Simulation summary

Crystal & Space group & System & Method & Result \\
\hline
MoCo & Pmma & - & HSE06 & near-Fermi-level density of states (DOS, window half-width ≈ 0.4 eV) 0.661 states/eV per atom \\
monoclinic ScVTa2O8 & P2, monoclinic & - & WC & near-Fermi-level density of states (DOS, window half-width ≈ 0.4 eV) 0.298 states/eV per atom; spin polarisation near the Fermi level 100 %; maximum site-projected spin moment 1.799 μB \\
monoclinic Cr2TiNbN4 & P2/m, monoclinic & uud state & PBEsol & near-Fermi-level density of states (DOS, window half-width ≈ 0.4 eV) 0.485 states/eV per atom; spin polarisation near the Fermi level -4.26 %; maximum site-projected spin moment 2.038 μB; magnetic energy difference ΔE vs. the FM-start calculation 31.46 meV per Cr atom \\
orthorhombic Nb3VO8 & Pmmm, orthorhombic & -2.4% strain along the [100] axis, no transverse cell relaxation & PBEsol & near-Fermi-level density of states (DOS, window half-width ≈ 0.4 eV) 0.470 states/eV per atom; spin polarisation near the Fermi level 37.85 %; maximum site-projected spin moment 1.514 μB \\
Ni4AgPdSn8 & C2/m & -1% biaxial strain in the (001) plane & r2SCAN & near-Fermi-level density of states (DOS, window half-width ≈ 0.4 eV) 0.329 states/eV per atom; strain energy 2.166 meV atom⁻¹; average of the two in-plane principal stresses (tension taken as positive) -1.812 GPa \\
orthorhombic Sc4SiPS2 & Fmmm, orthorhombic & - & r2SCAN & near-Fermi-level density of states (DOS, window half-width ≈ 0.4 eV) 0.256 states/eV per atom \\
orthorhombic Cu3ZnAl2 & Imma, orthorhombic & biaxially strained by -3.6% in the (001) plane & MGGAC & near-Fermi-level density of states (DOS, window half-width ≈ 0.4 eV) 0.167 states/eV per atom \\
trigonal V3WSi2C6 & P3m1, trigonal & - & r2SCAN & near-Fermi-level density of states (DOS, window half-width ≈ 0.4 eV) 0.473 states/eV per atom \\
TaW3Se8 & P-6m2 & -0.8% biaxial strain in the (0001) plane & r2SCAN & near-Fermi-level density of states (DOS, window half-width ≈ 0.4 eV) 0.215 states/eV per atom \\
Cd3Y4Fe2 & P2/m & no spin & PBEsol & near-Fermi-level density of states (DOS, window half-width ≈ 0.4 eV) 1.005 states/eV per atom \\
Nb2WVS8 & Cmmm & - & AM05 & near-Fermi-level density of states (DOS, window half-width ≈ 0.4 eV) 0.655 states/eV per atom; spin polarisation near the Fermi level 11.88 %; maximum site-projected spin moment 1.168 μB \\
Ru2CuAl6 & C2/m & C2/m order & HSE06 & near-Fermi-level density of states (DOS, window half-width ≈ 0.4 eV) 0.382 states/eV per atom \\
Hf3Ta4TiSi4 & Amm2 & +2% biaxial strain in the (001) plane & HSE06 & near-Fermi-level density of states (DOS, window half-width ≈ 0.4 eV) 0.420 states/eV per atom; strain energy 15.01 meV atom⁻¹; average of the two in-plane principal stresses (tension taken as positive) 7.003 GPa \\
hexagonal Mg3Y3RhCuZn & P-62c, hexagonal & - & GAM & near-Fermi-level density of states (DOS, window half-width ≈ 0.4 eV) 0.713 states/eV per atom \\
monoclinic TaNb3Co4P4 & Pm, monoclinic & at p = 9 GPa & HSE06 & near-Fermi-level density of states (DOS, window half-width ≈ 0.4 eV) 0.448 states/eV per atom \\
orthorhombic Zr6FeCd5 & Immm, orthorhombic & lattice fixed to that of Zr6FeZn5 & GAM & near-Fermi-level density of states (DOS, window half-width ≈ 0.4 eV) 0.638 states/eV per atom \\